{"compound": "CoSi2", "space_group": "Fm-3m", "system": "dissolved Rh, rich limits set by the pure elements or spontaneous vacancies, ignoring other compounds", "method": "DFT (r2SCAN)", "remark": "this method missed its lab check; this route is in doubt", "Q (V_Co mechanism, equilibrium, Co-rich, from the most stable site) [eV]": 5.12, "equilibrium activation energy Q for diffusion via Si vacancies in the Co-rich limit, measured from its lowest-energy site [eV]": 3.84, "equilibrium activation energy Q for diffusion via Co vacancies in the Si-rich limit, measured from its lowest-energy site [eV]": 3.28, "Q (V_Si mechanism, equilibrium, Si-rich, from the most stable site) [eV]": 5.70}